According to vdW-DF-cx, Ba-site Sr (Sr_Ba) in BaPtAuAs₂ [#67] (1 out of 6) has a density of electronic states g(E) within roughly 0.4 eV on either side of the Fermi level of 0.295 states/eV per atom. According to AM05, TaIrSi [#62] has a density of electronic states g(E) within roughly 0.4 eV on either side of the Fermi level of 0.313 states/eV per atom. At the HSE level, a neutral Ir-on-Al antisite in CaIrAl4Si2 [P4/mmm] (32-atom cell) shows a density of electronic states g(E) within roughly 0.4 eV on either side of the Fermi level of 0.218 states/eV per atom. At the GGA-PBEsol level, Sc substituting for Hf in HfNiCuIn [P-3m1] (1 in 8) shows a density of electronic states g(E) within roughly 0.4 eV on either side of the Fermi level of 0.531 states/eV per atom. According to MS-PBEl, a neutral missing Rh atom (V_Rh) in Ti₂RhSi₂ [#127] (30-atom supercell) has a density of electronic states g(E) within roughly 0.4 eV on either side of the Fermi level of 0.562 states/eV per atom. According to HSE, Nb-site Sc (Sc_Nb) in NbIr₃ [#221] (1 out of 8) has a density of electronic states g(E) within roughly 0.4 eV on either side of the Fermi level of 0.266 states/eV per atom. According to MS0, Te-site Br (Br_Te) (site 2 of 5) in TiPt₄Se₅Te₅ [#156] (1 out of 15) has a density of electronic states g(E) within roughly 0.4 eV on either side of the Fermi level of 0.360 states/eV per atom, a spin polarization near the Fermi level of 7.79 %, a total spin magnetic moment of the cell of 0.281 μ_B and a largest local spin magnetic moment μ_spin of 0.121 μ_B. At the GGA-PBEsol level, a neutral missing Ti atom (V_Ti) (site 1 of 3) in Hf₅Ti₃C₈ [#1] (48-atom supercell) shows a density of electronic states g(E) within roughly 0.4 eV on either side of the Fermi level of 0.243 states/eV per atom. According to AM05, C40 tantalum digermanide has a density of electronic states g(E) within roughly 0.4 eV on either side of the Fermi level of 0.322 states/eV per atom. At the GGA-PBEsol level, NiTeO₂ [#166] shows a density of electronic states g(E) within roughly 0.4 eV on either side of the Fermi level of 0.550 states/eV per atom and a largest local spin magnetic moment μ_spin of 1.247 μ_B. At the MS1 level, a neutral missing Si atom (V_Si) (site 4 of 4) in NbSi₄C₅ [#156] (70-atom supercell) shows a density of electronic states g(E) within roughly 0.4 eV on either side of the Fermi level of 0.280 states/eV per atom. According to r²SCAN, La substituting for Y in Mg3Y3CuZnAl [P-6] (1 in 9) has a density of electronic states g(E) within roughly 0.4 eV on either side of the Fermi level of 0.711 states/eV per atom.